1. CaTlO₆Cl in P312, #149: r²SCAN formation energy per atom -0.48 eV atom⁻¹